Simulation summary

Crystal & Symmetry & Method & Result \\
\hline
tetragonal Ag$_2$MnGeS$_4$ & I$\bar{4}$, No. 82 & r²SCAN & largest atomic moment 4.17 μB; magnetisation 0.00 T; lead of parallel spins over the best other order -7 meV per magnetic atom \\
orthorhombic ScZr$_2$N$_3$ & Immm, No. 71 & r²SCAN & theoretical band gap 0.00 eV \\
Sc2Co3Si & P63/mmc & r²SCAN & mean ε2 of the transitions between bands from 800 to 2500 nm 39.7; mean absorption of a small sphere in water from 700 to 1350 nm 3.9 μm² per μm³; mean absorption of a small sphere in water from 400 to 700 nm 13.3 μm² per μm³ \\
cubic Co$_3$Ni & Pm$\bar{3}$m, No. 221 & GGA-PBEsol & mean spin polarisation of a current that phonons alone scatter 92 %; largest spin polarisation along any direction of a current that phonons alone scatter 92 %; size of the mean spin polarisation of a current that phonons alone scatter 92 %; phonon-limited resistivity at 300 K along the best direction 2.03 μΩ cm \\
cubic CdBe$_3$Te$_4$ & P$\bar{4}$3m, No. 215 & r²SCAN & lattice thermal conductivity in its best direction at 300 K by the Boltzmann equation in r2SCAN 11.05 W/(m K); rise in the lattice thermal conductivity in r2SCAN at 300 K with one isotope of each element 5.5 % \\
orthorhombic MgSiN2 & Pna21 & derived from AMSET without the carriers' screening of phonons (r2SCAN's bands fitted to HSE06's, with spin-orbit coupling), and from the phonons' Boltzmann equation (r2SCAN+rVV10) & peak figure of merit with holes at 900 K for the lattice scaled from 300 K 0.026 \\
tetragonal Gd$_2$AuBi$_4$ & P$\bar{4}$m2, No. 115 & Meep, on r2SCAN & wire-grid extinction ratio at 193 nm 13.3 dB; wire-grid transmittance at 193 nm 27 % \\
MnP-type NiSi & Pnma & G0W0@r2SCAN & lifetime of electrons at 2 eV by G0W0 9.7 fs; inelastic mean free path of electrons at 2 eV by G0W0 7.1 nm; inelastic mean free path of electrons at 5 eV by G0W0 2.2 nm; lifetime of holes at 2 eV by G0W0 11.7 fs; inelastic mean free path of holes at 2 eV by G0W0 1.8 nm \\